First-principles data

crystal	symmetry	theory	bulk modulus B [GPa]
TlAlPo2	I4/mcm, No. 140	PET-MAD-S 1.6 (machine-learned potential)	23
TaZnAl2	P4/mmm, No. 123	PBEsol	138
LaAu2Li2	I4/mmm	r²SCAN	52
CoCu4Al5	C2/m, No. 12	PBEsol	134
CoWSb2	P6_3/mmc, No. 194	HSE06	161
Fe3Pd2Ni	Imma, No. 74	PET-OMat-S (machine-learned potential)	152
TiVGe2	Pmm2	PBEsol	149
Zr3ZnIn2	P4/mmm, No. 123	r²SCAN	104
Zn3SeTe2	I-4m2, No. 119	LDA	65
CaYCu4	F-43m, No. 216	PET-MAD-S 1.6 (machine-learned potential)	78
ScIrFeB2	I-4m2, No. 119	HSE06	222
Ca3ScPt4	P4/mmm, No. 123	PBEsol	90
Fe5Cu3	R-3m, No. 166	EAM (force field)	126
FeIr2Ga3	P4/mmm, No. 123	HSE06	237
MnTiSb2	P-3m1	PBEsol	81
Fr3CuAg2Bi2	C2/m	PBEsol	17